Crystal  Symmetry  System  Functional  Substitutional energy [eV]
TaPt2Ni  Pmmn  Nb_Ta defect, site fraction 1/8  HSE06  0.2